DFT results

When Ho2O2(SO4) (C2/c) is calculated with DFT-r2SCAN, the C44 is 86.8 GPa, the C55 is 48.1 GPa, the C66 is 45.2 GPa, the C15 is -13.0 GPa, the C25 is 14.7 GPa and the C35 is 4.9 GPa.

We ran DFT-r2SCAN on SrCa2B18 (P4/mmm) and found that its optical absorption per unit volume of a small spherical particle in water between 400 and 700 nm is 2.9 μm²/μm³ and its optical absorption per unit volume of a small spherical particle in water between 700 and 1350 nm is 0.04 μm²/μm³.

When CsPrHgSe3 (Cmcm) is calculated with r²SCAN+rVV10 (remark: 4f levels left out), the calculated smallest valence-to-conduction band separation at the same k-point is 1.72 eV, the calculated SOC-corrected band gap is 1.61 eV and the calculated spin-orbit-corrected direct band-gap energy is 1.61 eV.

We ran r²SCAN+U on CuMn7(PO4)12 (P1) and found that its E_form is -1.98 eV/atom.